First-principles data

Q: What does TASK on r²SCAN geometries give for InAs (F-43m) with Sn on 6.25% of the As sites (1.1×10²¹ cm⁻³) (periodic array of neutral dopants, at the undoped r2SCAN+rVV10 lattice, no spin-orbit coupling) (remark: not checked against measurements)?
A: The Sn p level centre in the valence band, measured from the valence-band maximum is -0.69 eV, the bottom of the Sn p level in the valence band (above the valence band edge) is -0.84 eV, the top of the tin p level in the valence band, referenced to the valence band top is -0.58 eV, the filling fraction of the Sn p level lying in the VB is 100 % and the share on Sn of the Sn p level in the valence band is 28 %.